First-principles data

| formula | case | method | remark | initial-state indium 1s core-electron binding energy minus its mean value in the film without defects [eV] | initial-state ΔBE(In 1s) vs. the same atom without the defect [eV] |
|---|---|---|---|---|---|
| amorphous oxide of In and Ga in the atomic ratio 3:1 | In atom (bonded to 5 O and 1 H; to 5 O without the defect; 1.89 Å from the defect) at an O vacancy with one H 3.2 Å away (charge -1; as H on metal; the missing O was bonded to 4 In; the metals nearest to the vacant site are In at 1.8 Å, In at 1.8 Å, In at 2.4 Å, In at 3.8 Å and In at 3.8 Å) | r2SCAN meta-GGA | not checked against measurements; a learned potential made the glass; metals trap two of the electrons, and in HSE06 such forms are almost never as stable as charge +1; without the cell's charged background, about 0.2 eV higher per unit of positive charge; with the core hole its sign may differ | 0.08 | 0.03 |
| low-density a-InGaZnO₄ (ρ = 5.53 g/cm³) | In atom (bonded to 5 O; 3.28 Å from the defect) at an O vacancy with one H 2.7 Å away (charge -1; as H on metal; the missing O was bonded to 2 In and 1 Zn; the metals nearest to the vacant site are Zn at 1.7 Å, In at 1.7 Å, In at 2.3 Å, Zn at 3.2 Å and In at 3.3 Å) | r2SCAN meta-GGA | not checked against measurements; a learned potential made the glass; metals trap two of the electrons, and in HSE06 such forms are almost never as stable as charge +1; without the cell's charged background, about 0.2 eV higher per unit of positive charge; with the core hole its sign may differ | -0.10 | -0.01 |
| a-In–Ga–Zn–O with cation ratio In:Ga:Zn = 4:1:1 | In atom (with a share of the trapped electrons; neighbours O at 2.08, 2.09, 2.15 and 2.22 Å; nearest metal In at 3.08 Å; 2.03 Å from the defect) at an O vacancy (charge 0; the missing O was bonded to 4 In; nearest metals In at 1.8 Å, In at 2.0 Å, In at 2.4 Å, In at 2.7 Å and In at 3.6 Å) | r2SCAN meta-GGA | not checked against measurements; a learned potential made the glass; it may ionize in a larger cell; with the core hole its sign may differ | 0.36 | 0.30 |
| a-In–Ga–Zn–O with cation ratio In:Ga:Zn = 2:1:3 | In atom (bonded to 6 O; 3.31 Å from the defect) at interstitial H (charge -1; as H on metal; nearest metals Zn at 1.7 Å, Zn at 1.9 Å, Zn at 2.5 Å, Zn at 2.8 Å and Zn at 3.1 Å) | r2SCAN meta-GGA | not checked against measurements; a learned potential made the glass; usually not the lowest form at this charge; includes a lasting rearrangement of the glass; without the cell's charged background, about 0.2 eV higher per unit of positive charge; with the core hole its sign may differ | -0.21 | -0.09 |